DFT results

OH-containing amorphous SiO2 (OH/Si molar ratio 1/6, cell composition Si36O75H6), reaction Si-OH + H2S → Si-SH + H2O of one molecule with one Si-OH bond, at one 1.61 Å bond picked as typical, with the attacked Si bonded to 4 O, and the leaving O to 1 H and 1 Si at an angle of 120° to the bond, in the product | r²SCAN+rVV10 (remark: the glass is a bond-switching model) | distance between the attacked Si and the S of the molecule 2.09 angstrom